DFT results

| Compound | Symmetry | System | Functional | Remark | Result |
|---|---|---|---|---|---|
| Mo8 Ta1 (110) surface | #139 | 6.7 Å thick film | HISS | - | density of states within about 0.2 eV of the Fermi energy 0.652 states/eV per atom |
| Al1 Ba1 Pd2 (100) surface | #59 | 4.3 Å thick film | MS-PBEl | - | density of states within about 0.2 eV of the Fermi energy 0.250 states/eV per atom |
| Cu4 P2 Sc1 (11-20) surface | #166 | 5.9 Å thick film | HSEsol | - | density of states within about 0.2 eV of the Fermi energy 0.326 states/eV per atom |
| N1 Ti2 (10-11) surface | #162 | 12.9 Å thick film | vdW-DF2 | - | density of states within about 0.2 eV of the Fermi energy 0.958 states/eV per atom |
| Mn2Zr2CGe2 | I4/mmm | (100) surface, 3.8 Å film | DFT-HSE06 | - | density of states within about 0.2 eV of the Fermi energy 0.366 states/eV per atom; spin polarization near the Fermi level 26.22 %; maximum atom-resolved spin moment 4.308 μB |
| Al1 Pt1 Sr2 (11-20) surface | #160 | 10.8 Å thick film | optB88-vdW | - | density of states within about 0.2 eV of the Fermi energy 0.779 states/eV per atom |
| Al1 As3 Ga4 N2 | #160 | - | DFT-HSE06 | - | density of states within about 0.2 eV of the Fermi energy 0.056 states/eV per atom |
| Sc2TiRu3Si3 | Amm2 | (010) surface, 11.6 Å film | DFT-r2SCAN | - | density of states within about 0.2 eV of the Fermi energy 0.561 states/eV per atom |
| In1 Sc1 Te2 (11-20) surface | #166 | 10.4 Å thick film | N12 | - | density of states within about 0.2 eV of the Fermi energy 0.281 states/eV per atom |
| Zn4Ga5Al2 | C2/m | (001) surface, 12.1 Å film | DFT (LDA) | - | density of states within about 0.2 eV of the Fermi energy 0.369 states/eV per atom |
| Cu1 Pd1 V3 (110) surface | #107 | 8.5 Å thick film | DFT-PBEsol | - | density of states within about 0.2 eV of the Fermi energy 1.033 states/eV per atom |
| Zn2In3 | P4/mbm | (100) surface, 10.8 Å film | r2SCAN+SOC | doubtful | density of states within about 0.2 eV of the Fermi energy 0.448 states/eV per atom |
| Ba1 Cu2 P2 (100) surface | #129 | 4.2 Å thick film | vdW-DF-cx | - | density of states within about 0.2 eV of the Fermi energy 0.489 states/eV per atom |
| Hf3 Zn2 (101) surface | #123 | 12.7 Å thick film | DFT-HSE06 | - | density of states within about 0.2 eV of the Fermi energy 0.583 states/eV per atom |
| Nb1 Zn5 Zr4 (110) surface | #123 | 7.1 Å thick film | optB88-vdW | - | density of states within about 0.2 eV of the Fermi energy 1.020 states/eV per atom |
| Co2 Mn3 (001) surface | #15 | 8.7 Å thick film | DFT (LDA) | doubtful | density of states within about 0.2 eV of the Fermi energy 1.454 states/eV per atom; spin polarization near the Fermi level -2.36 %; maximum atom-resolved spin moment 3.248 μB |